{"formula": "Rh3Cd2Sn", "sg": "Cmmm", "xc": "r2SCAN meta-GGA", "formation energy [eV atom⁻¹]": -0.35}